First-principles data

Cu2 La1 Si2 Y1 (P$\bar{3}$m1) | SevenNet-0 (machine-learned potential) | elastic tensor component C$_{44}$ 33.66 GPa | isotropic Poisson ratio (VRH) 0.342 | polycrystalline longitudinal elastic wave velocity v$_{l}$ 4.712 km s⁻¹ | transverse elastic wave velocity in the polycrystal 2.311 km s⁻¹ | Debye temperature (elastic) 284.6 K
ordered In$_{0.5}$Ga$_{0.5}$N (R$\bar{3}$m) | DFT (PBEsol) | lowest zone-center optical phonon frequency (negative if imaginary) 126.3 cm-1
Ag2 Al6 Co1 Ru1 (P3m1), in the RuCoCu$_{2}$Al$_{6}$ lattice | DFT (PBEsol) | elastic tensor component C$_{33}$ 360.2 GPa | elastic tensor component C$_{44}$ 76.95 GPa | isotropic Poisson ratio (VRH) 0.303 | polycrystalline longitudinal elastic wave velocity v$_{l}$ 6.892 km s⁻¹ | transverse elastic wave velocity in the polycrystal 3.666 km s⁻¹ | Debye temperature (elastic) 500.9 K
L12 VRh$_{3}$, biaxial ε$_{∥}$ = +0.8%, (001) plane | PBEsol+SOC | average Fermi velocity 4.639 10⁵ m/s
Cl8 K1 Na1 Tl2 (I$\bar{4}$), -2% [100] uniaxial strain | PBEsol+D3(BJ) | calculated E$_{g}$^dir 2.003 eV
C6H14O5 (C2), at 3 GPa | HISS | calculated energy band gap 8.51 eV
Ni1 Ta5 W4 (P4/mmm) | r2SCAN meta-GGA | volumetric mass density 17.26 g/cm^3 | average nearest-neighbor distance 2.760 Å | length of lattice vector a 3.221 Å | c 15.75 Å | ⟨d⟩ from the Ni site to its 8 NNs 2.710 Å
KAgGe2H6 (Pm) | r2SCAN meta-GGA | volume per atom 17.6 Å3/atom